low-density amorphous structure of InGaZnO4 at 4.75 grams per cubic centimetre, Ga atom (with a share of the trapped electrons; neighbours O at 1.80 and 1.93 Å; nearest metal In at 2.66 Å; 1.65 Å from the defect) at an O vacancy holding one H (charge -1; as H on metal; the missing O was bonded to 1 In and 2 Ga; nearest metals Ga at 1.6 Å, Ga at 1.8 Å, In at 2.3 Å, Zn at 3.2 Å and Zn at 3.2 Å) by LAK ΔSCF on r²SCAN geometries (remark: not checked against measurements; a learned potential made the glass; metals trap two of the electrons, and in HSE06 such forms are almost never as stable as charge +1; without the cell's charged background, about 0.2 eV higher per unit of positive charge) → ΔBE(Ga 2p) relative to the Ga mean in the defect-free film -0.02 eV